DFT-PBEsol predicts that orthorhombic Ta2RuNi5 (Cmmm, orthorhombic) has a ΔHf of -0.36 eV atom⁻¹. DFT (LDA) predicts that pyrite-type GeN2 (remark: doubtful: it includes the strain energy of another functional's geometry) has a ΔHf of -0.21 eV atom⁻¹. r²SCAN+D4 predicts that AsP5 (Cm) (remark: doubtful: it includes the strain energy of another functional's geometry) has a ΔHf of 0.03 eV atom⁻¹. WC predicts that orthorhombic NaCu3ZrTe2S2 (Cmm2, orthorhombic) (remark: doubtful: it includes the strain energy of another functional's geometry) has a ΔHf of -0.62 eV atom⁻¹. TM predicts that Sb4Se3Te3 (Immm) (remark: doubtful: it includes the strain energy of another functional's geometry) has a ΔHf of -0.01 eV atom⁻¹. DFT-PBEsol gives monoclinic CaBiO3 (P21/c, monoclinic) a ΔHf of -1.91 eV atom⁻¹. hybrid DFT (HSE06) gives trigonal Tl6AsPO8 (P3, trigonal) a ΔHf of -1.37 eV atom⁻¹. DFT (r2SCAN) predicts that φ-AgIn2 (I4/mcm, tetragonal) has a ΔHf of -0.04 eV atom⁻¹. DFT-PBEsol predicts that monoclinic Mo3PtSe3STe4 (Cm, monoclinic) has a ΔHf of -0.42 eV atom⁻¹. hybrid DFT (HSE06) gives monoclinic NaMg2AlSeS3 (Cm, monoclinic) a ΔHf of -1.39 eV atom⁻¹. r²SCAN+SOC predicts that MgPd3Cu2 (P-3m1) (remark: doubtful: it includes the strain energy of another functional's geometry) has a ΔHf of -0.38 eV atom⁻¹. r²SCAN+rVV10 predicts that tetragonal Ti12CuNi3 (I4/mmm, tetragonal) has a ΔHf of -0.15 eV atom⁻¹. GAM predicts that Ti2PtSi2 (P4/mbm) has a ΔHf of -1.07 eV atom⁻¹. SevenNet-l3i5 (machine-learned potential) predicts that rhombohedral AuAg3In (R3m, rhombohedral) has a ΔHf of 0.02 eV atom⁻¹. BEEF-vdW gives orthorhombic Nb4W2Co8CuAg (Fmmm, orthorhombic) (remark: doubtful: it includes the strain energy of another functional's geometry) a ΔHf of 0.12 eV atom⁻¹. SevenNet-l3i5 (machine-learned potential) predicts that a sheet of monoclinic Ti2Pt3Se10 (C2/m, monoclinic) (1L) (remark: doubtful: it includes the strain energy of another functional's geometry) has a ΔHf of -0.67 eV atom⁻¹. hybrid DFT (HSE06) gives CsBeF3 (P212121) (remark: doubtful: it includes the strain energy of another functional's geometry) a ΔHf of -3.28 eV atom⁻¹. DFT (r2SCAN) predicts that FeIn2Se4 (I-42m) has a ΔHf of -0.60 eV atom⁻¹. DFT (LDA) predicts that monoclinic Cu5Pd3Sn3 (Cm, monoclinic) (remark: doubtful: it includes the strain energy of another functional's geometry) has a ΔHf of -0.17 eV atom⁻¹. mBEEF gives tetragonal Zr3Fe2Cu (P4/mmm, tetragonal) (remark: doubtful: it includes the strain energy of another functional's geometry) a ΔHf of -0.18 eV atom⁻¹. DFT (r2SCAN) gives rhombohedral CsRbSrSe2O8 (R3m, rhombohedral) a ΔHf of -1.71 eV atom⁻¹. r²SCAN+SOC gives orthorhombic HfTiIr4Ga2 (Cmmm, orthorhombic) a ΔHf of -0.85 eV atom⁻¹. DFT-PBEsol predicts that hexagonal Na2AgAuTe2 (P-6m2, hexagonal) has a ΔHf of -0.49 eV atom⁻¹. hybrid DFT (HSE06) predicts that cubic LiScPdGe (F-43m, cubic) (remark: doubtful: it includes the strain energy of another functional's geometry) has a ΔHf of -0.88 eV atom⁻¹.